DFT results

reduced-density amorphous InGaZnO₄ (ρ = 5.53 g cm⁻³), In atom (bonded to 5 O; 1.96 Å from the defect) at an O vacancy (charge +2; the missing O was bonded to 2 In and 2 Zn; nearest metals In at 2.0 Å, Zn at 2.5 Å, In at 2.6 Å, Zn at 3.1 Å and Zn at 3.3 Å) by LAK on r²SCAN geometries (remark: such values missed their lab check, which had only other elements; a learned potential made the glass; includes a lasting rearrangement of the glass) → ¹¹⁵In NQCC (C_Q) 103 MHz